First-principles data

Within rev-vdW-DF2, N2H4 adsorbed on Ir(211) precovered with 1.6 (EtCp) per nm² (1.82 nm² cell) is found to have a shortest adsorbate-to-substrate N–Ir bond distance of 2.16 Å, a maximum N-H bond length within the adsorbate of 1.04 Å and a N–N bond length in the adsorbate of 1.47 Å.
Within ωB97M-V//ωB97X-D3(BJ), the vapor-phase ligand metathesis of Al(CH₃)₂Cl with TiCl₄ giving Al(CH₃)Cl₂ and Ti(CH₃)Cl₃ is found to have an Eckart tunneling correction factor for the highest transition state at 100 °C of 1, an Eckart tunneling correction factor for the highest transition state at 200 °C of 1, an Eckart tunneling correction factor for the highest transition state at 300 °C of 1 and an Eckart tunneling correction factor for the highest transition state at 400 °C of 1.
Within HSE06 ΔSCF, a Ga atom (bonded to 4 N at 1.91 to 1.99 Å; 1.9 Å from the defect's centre; 1.3 Å into the GaN from the interface at the N face (000-1) of GaN) at an N dangling bond (backed by three Ga) (charge 0; spin moment 1 μB; 1.0 Å into the GaN from the interface at the N face (000-1) of GaN) in a stack of Si3N4 on the polar faces of GaN (remark: atoms' shifts narrowly missed their lab check; one small model of the interface; the mean of any spin-split line) is found to have a Ga 2p binding energy shift with respect to the same atom without the defect of -0.10 eV.
Within HSE06+D3(BJ)//r²SCAN+rVV10, a 2-atom Nb cluster on bare α-Al2O3(0001) (lowest form found, unreacted with the surface) (remark: the same calculation in r2SCAN+rVV10 missed its lab check) is found to have a −E_form per atom of the adsorbed cluster, relative to isolated adatoms (positive = stable) of 0.67 eV, an energy cost of splitting off one atom as an isolated adatom of 1.34 eV and an energy released per atom on forming the adsorbed cluster from free gas-phase atoms (positive if exothermic) of 3.87 eV.
A Cd–In defect pair (CdGa–InGa) in gallium nitride (charge +1, spin 1, about C1 symmetry, nucleus: In with 4 N at 2.10 to 2.12 Å, part of the defect, 5.15 Å from the atom with the most spin) was studied in PBEsol on HSE06 geometries (remark: the isotropic part lacks core polarization), where its ¹¹⁵In isotropic hyperfine constant equals -44.8 MHz and its ¹¹⁵In anisotropic HF coupling A_aniso (A∥ = A_iso + 2A_aniso) equals 1.69 MHz.
An interstitial B atom (Bᵢ) in niobium in #229 (under 1 bar each of B2H6 and H2, if no compound forms) was studied in r²SCAN+rVV10 on rescaled r²SCAN geometries (remark: the same calculation in r2SCAN missed its lab check on heats of solution; beyond the dilute limit, so only a formal value), where its base-10 logarithm of the solid solubility of boron at 100 °C in atoms per matrix atom equals 8.3, its base-10 logarithm of the solid solubility of boron at 400 °C in atoms per matrix atom equals 7.1 and its base-10 logarithm of the solid solubility of boron at 800 °C in atoms per matrix atom equals 6.7.
An O atom (bonded to 3 In; 2.81 Å from the defect) at an O vacancy holding one H (charge +1; as H on metal; the missing O was bonded to 4 In; nearest metals In at 2.1 Å, In at 2.1 Å, In at 2.4 Å, In at 2.5 Å and In at 3.5 Å) in amorphous In2O3 was studied in LAK on r²SCAN geometries (remark: such values missed their lab check; a learned potential made the glass), where its oxygen-17 quadrupolar coupling C_Q equals 4.68 MHz.
Within B3LYP-D4/C-PCM, the second intermediate in the aqueous cleavage of the Ge-Ge bond of Ge(GeH3)(OH)2-GeH3 (a cluster model of germanium) by HF (6 further explicit waters, etchant at 1 mol/L, associative path; at this point: with the bond broken and a new group on the center) is found to have a Ge–Ge(leaving group) distance of 4.195 Å, a new-bond length d(Ge–F) of 1.797 Å and a new bond–leaving group bond angle of 147 deg.
One P atom captured by the Si monovacancy in trinickel silicide in #221 (P next to 12 Ni) was studied in r2SCAN meta-GGA (remark: rough, from a coarse k-mesh), where its defect relaxation volume equals -0.4 Å3.
Ru diffusion via vacancies in trimolybdenum silicide in #223 (on Mo's site, paired with a vacancy of Mo) was studied in r2SCAN meta-GGA, where its Bader charge on Ru at the saddle point equals -0.60 e, its transition-state ruthenium magnetic moment equals 0 Bohr magnetons, its defect relaxation volume in the saddle-point configuration equals -4.0 Å3, its closest Ru-Mo contact in the saddle-point configuration equals 2.48 Å and its closest Ru-Si contact in the saddle-point configuration equals 2.52 Å.
An ordered monolayer of the amine C4H11N (R-NH2 → RNH2*, R = butyl) on clean Re(0001) (3.81 molecules per nm², 1 per cell) was studied in rev-vdW-DF2 (remark: not checked against measurements), where its energy change per molecule on reaction of the gas with the uncoated surface (negative if energy is released) equals -1.34 eV, its area-normalized reaction energy with respect to the uncoated substrate and the vapor (negative values favorable) equals -5.1 eV/nm² and its φ (uncoated substrate) equals 5.29 eV.
The reaction O-Ta(NMe2)4* + H2O → O-Ta(NMe2)3(OH)* + HNMe2 (co-reactant's ligand exchange; following O-H* + Ta(NMe2)5 → O-Ta(NMe2)4* + HNMe2; the grafted Ta is bonded to one O and one OH of the surface) on monoclinic HfO₂(1̄11) ALD starting surface with 2.3 terminal hydroxyls and 2.3 bridging hydroxyls (OH) per nm² (1.31 nm² cell) was studied in transition-state theory on RPBE//r²SCAN+rVV10 (remark: r2SCAN+rVV10 missed its lab check on barriers; a barrierless path may exist; the barrier may be largely the molecule's release from another site), where its common logarithm of the barrier-crossing frequency per free site, in s⁻¹, from the gas at 1 Torr and 200 °C equals -12.9, its common logarithm of the barrier-crossing frequency per free site, in s⁻¹, from the gas at 1 Torr and 300 °C equals -10.3, its common logarithm of the barrier-crossing frequency per free site, in s⁻¹, from the gas at 1 Torr and 400 °C equals -8.4, its log10[k(100 °C)/s⁻¹], starting from the adsorbed state equals -8.7, its log10[k(200 °C)/s⁻¹], starting from the adsorbed state equals -4.0 and its log10[k(300 °C)/s⁻¹], starting from the adsorbed state equals -0.9.
An O atom (bonded to 2 In and 1 Ga; 3.51 Å from the defect) at an O vacancy holding two H (charge +2; as one H on metal and a hydroxyl; the missing O was bonded to 2 In and 1 Ga; nearest metals Ga at 1.9 Å, In at 2.3 Å, In at 2.4 Å, In at 3.4 Å and Ga at 3.5 Å) in amorphous indium gallium oxide with an atomic In:Ga ratio of 1:2 was studied in r2SCAN meta-GGA (remark: such values missed their lab check; a learned potential made the glass; includes a lasting rearrangement of the glass), where its oxygen-17 quadrupolar coupling C_Q equals 6.28 MHz and its quadrupolar asymmetry parameter ηQ equals 0.15.
A Si atom (bonded to N and 3 C; one of 2 alike) of intact adsorbed SiMe3(NHSiMe3) on InP(110) (clean surface) (coverage 0.68 per nm²) was studied in r²SCAN+rVV10, where its interatomic distance between bonded Si and N atoms equals 1.81 Å, its distance from Si to its nearest bonded C neighbour equals 1.86 Å, its Si-C bond length (max) equals 1.88 Å and its height z (z = 0 at the top heavy atom of the adsorbate-free surface) equals 2.7 Å.
Within r²SCAN+rVV10, a bilayer of α-In2Se3-type Al2Te3 (fourfold side down) on α-In2Se3-type Al2Te3 (fourfold side up) in AcBbA CbBaC stacking (sites lettered from the bottom, anions in capitals) (remark: not checked against measurements) is found to have a VB maximum at 0.26 of the Γ-to-M segment (upper vacuum level set to zero) of -5.853 eV, a fraction of the VBM probability density in layer 1 from the bottom of 50 %, a fraction of the VBM probability density in layer 2 from the bottom of 50 %, a conduction band minimum (CBM) relative to the top-side vacuum level, at 0.91 of the way from Γ to M of -4.795 eV, a fraction of the CBM state localized on layer 1 from the bottom of 50 % and a fraction of the CBM state localized on layer 2 from the bottom of 50 %.
Pd on Ti's site in amorphous TiB2 (mean over sites) was studied in PBEsol on r²SCAN geometries (remark: not checked against measurements; a learned potential made the glass), where its E_sub (vs. bulk Pd and bulk Ti) equals 1.74 eV.